rev-vdW-DF2 run on the reaction SiBr2Cl* → SiBr2* + Cl* on Si-terminated HfSi(210) (axes b < c < a) finished: transition-state Cl–Si bond length for the bond being broken = 2.83 Å, ν_imag of the transition state (magnitude, slab frozen) = 96 1/cm, q_Bader(ads) at the TS = -0.92 e, ΔE_ZPE‡ for the forward reaction = -0.01 eV
rev-vdW-DF2 run on Cl elimination from adsorbed SiH2Cl2 to adsorbed SiH2Cl on Si-terminated CoSi2(111) already carrying 9.0 Cl/nm², simulation cell of 1.12 nm² in the surface plane (remark: the barrier may be too high, as the path starts above the reactants' lowest state; may include a further rebuilding of the surface) finished: transition-state Cl–Si bond length for the bond being broken = 2.75 Å, ν_imag of the transition state (magnitude, slab frozen) = 88 1/cm, q_Bader(ads) at the TS = -0.50 e, ΔE_ZPE‡ for the forward reaction = 0.00 eV